Computed values

Ba4As (No. 87), V_As^0 center, periodic cell with 25 atoms; GGA-PBEsol; mean outward shift of the defect site's first shell of neighbours: 0.159 Å; largest shift of a host atom: 0.164 Å
Y3ScO6 (Cmc21), neutral Sc-on-Y antisite (6-fold site), 40-atom cell; r²SCAN; mean outward shift of the defect site's first shell of neighbours: -0.114 Å; largest shift of a host atom: 0.198 Å
Ti6InBi (No. 200), Bi_Ti^0 center, periodic cell with 32 atoms; r²SCAN; mean outward shift of the defect site's first shell of neighbours: 0.068 Å; largest shift of a host atom: 0.195 Å
Ca2Rh3P (No. 166), V_Rh^0 center, periodic cell with 24 atoms; r²SCAN; mean outward shift of the defect site's first shell of neighbours: 0.010 Å; largest shift of a host atom: 0.147 Å
Ag2CuSn (No. 123), V_Cu^0 center, periodic cell with 32 atoms; r²SCAN; mean outward shift of the defect site's first shell of neighbours: 0.007 Å; largest shift of a host atom: 0.059 Å
KLaFe2O6 (No. 123), V_K^0 center, periodic cell with 40 atoms; r²SCAN; mean outward shift of the defect site's first shell of neighbours: 0.013 Å; largest shift of a host atom: 0.033 Å
V5Ga2Si (Fmmm), neutral Si vacancy, 32-atom cell; r²SCAN; mean outward shift of the defect site's first shell of neighbours: 0.002 Å; largest shift of a host atom: 0.078 Å
ScTiPd2 (No. 123), V_Ti^0 center, periodic cell with 32 atoms; r²SCAN; mean outward shift of the defect site's first shell of neighbours: 0.154 Å; largest shift of a host atom: 0.154 Å
Y3Au7Ga4 (No. 2), V_Y^0 center (site 2 of 2), periodic cell with 28 atoms; r²SCAN; mean outward shift of the defect site's first shell of neighbours: -0.022 Å; largest shift of a host atom: 0.400 Å
V3Sn (No. 123), neutral vanadium-on-tin antisite, periodic cell with 32 atoms; r²SCAN; mean outward shift of the defect site's first shell of neighbours: -0.056 Å; largest shift of a host atom: 0.123 Å
Ba2OFAt (No. 12), V_Ba^0 center (5-fold site), periodic cell with 30 atoms; GGA-PBEsol; mean outward shift of the defect site's first shell of neighbours: 0.306 Å; largest shift of a host atom: 0.603 Å
Zr3Pd2Zn7 (C2/m), neutral Pd vacancy, 36-atom cell; r²SCAN; mean outward shift of the defect site's first shell of neighbours: -0.115 Å; largest shift of a host atom: 0.157 Å